DFT results

Sc3RhCo2 [P4/mmm] by GGA-PBEsol => bulk modulus B 136 GPa
MgCdZn2Te4 (magnesium cadmium zinc telluride) [P3m1] by GGA-PBEsol => bulk modulus B 43 GPa
intermetallic Ni3Fe3Cu2 [Cmmm] by PET-OMat-S (machine-learned potential) => bulk modulus B 161 GPa
KCsO8BrCl [R3m] by r²SCAN => bulk modulus B 18 GPa
La8Ge3Se5 [R-3m] by PET-OMat-S (machine-learned potential) => bulk modulus B 60 GPa
MgPb2S3 (magnesium lead sulfide) [Immm] by MACE-MPA-0 (machine-learned potential) => bulk modulus B 53 GPa
Fe6BSiGe [P-6] by GGA-PBEsol => bulk modulus B 212 GPa
CuZnGaS3 [Cm] by r²SCAN => bulk modulus B 82 GPa
Pt4Ni4Ru4Ti3Ta [Immm] by MACE-MPA-0 (machine-learned potential) => bulk modulus B 230 GPa
Mg3HgSe4 (magnesium mercury selenide) [P-43m] by WC => bulk modulus B 50 GPa
intermetallic SrPt3Ga4 [P4/mmm] by GGA-PBEsol => bulk modulus B 112 GPa
intermetallic Zr3RhNi2Ga3 [P-62m] by MACE-MPA-0 (machine-learned potential) => bulk modulus B 148 GPa
intermetallic Sc6IrAg5 [Cmmm] by PET-OMAD-S (machine-learned potential) => bulk modulus B 95 GPa
BaNbRhAs2 [I-4m2] by MACE-MPA-0 (machine-learned potential) => bulk modulus B 80 GPa
Co3In2O8 [C2/m] by GGA-PBEsol => bulk modulus B 191 GPa
Mo2Ir3Pt3 [Pm] by MACE-MPA-0 (machine-learned potential) => bulk modulus B 324 GPa